Calculated properties

| Formula | Case | Theory | Remark | Result |
|---|---|---|---|---|
| the aqueous cleavage of the Si-O bond of Si(OSiH3)F2-OSiH3 (a cluster model of SiO2) by HF2⁻ | no further explicit waters, etchant at 1 mol/L, associative path | ωB97M-V/C-PCM//B3LYP-D4 | this method missed its lab check; with so few waters the separated reactants lie too high, so the etchant seems too reactive | free energy of the third transition state (Si-O bond breaking) with respect to the isolated reactants at 25 °C -4.3 kJ/mol; ΔG(separated reactants → product complex) at 25 °C -25.3 kJ/mol |
| HF attack on a Si(GeH3)(OH)F-GeH3 cluster representing SiGe with Si–Ge bond rupture in aqueous medium | explicit solvation by 3 further H2O, 1 mol dm⁻³ etchant, by an associative mechanism | PBE0-D3(BJ)/SMD//B3LYP-D4 | this method missed its lab check; in ωB97M-V/SMD it lies below a neighboring minimum, so is no barrier from that side | free energy at 25 °C of the third activated complex (2 hydrogen transfers) with the separated reactants taken as zero 36.5 kJ/mol |
| the aqueous cleavage of the Sc-O bond of Sc(OH)F(H2O)-OSc(OH)2(H2O) (a cluster model of Sc2O3) by HF2⁻ | 3 further explicit waters, etchant at 1 mol/L, a path on which the metal first binds the new group | LC-ωPBE-D3(BJ)/SMD//B3LYP-D4 | this method missed its lab check; in ωB97M-V/SMD it lies below a neighboring minimum, so is no barrier from that side; includes the metal's uptake of water; the metal may hold too few waters; forms with a further bridge, which can be much lower, were left out | free energy at 25 °C of the third activated complex (2 hydrogen transfers) with the separated reactants taken as zero -100.5 kJ/mol |
| aqueous Si-N bond-breaking etch reaction between two HF molecules and the Si(NH2)(OH)2-NHSiH3 cluster model of SiN_x | 3 extra explicit H2O, [preassociated etchant] = 1 M, associative mechanism | ωB97M-V/SMD//B3LYP-D4 | this method missed its lab check; no saddle was found, so a constrained structure stands in for it | free energy of the third transition state (Si-N bond breaking) with respect to the isolated reactants at 25 °C -26.8 kJ/mol |
| the aqueous cleavage of the Si-Ge bond of SiH(OH)2-GeH3 (a cluster model of SiGe) by HF with H3O⁺ | 3 further explicit waters, etchant at 1 mol/L, its parts already together, associative path | ωB97M-V/SMD//B3LYP-D4 | this method missed its lab check; in ωB97M-V/SMD it lies below a neighboring minimum, so is no barrier from that side | free energy at 25 °C of the third activated complex (2 hydrogen transfers) with the separated reactants taken as zero 53.7 kJ/mol |
| HF attack on an In(OH)2(H2O)-AsH2 cluster representing InAs with In–As bond rupture in aqueous medium | microsolvated by 3 extra waters, 1 mol/L etchant, metal binds the entering ligand first | DLPNO-CCSD(T)/CBS//B3LYP-D4 plus ωB97M-V/SMD solvation | this method missed its lab check; in ωB97M-V/SMD it lies below a neighboring minimum, so is no barrier from that side; includes the metal's uptake of water; the metal may hold too few waters | free energy of the third transition state (In-As bond breaking) with respect to the isolated reactants at 25 °C 20.3 kJ/mol |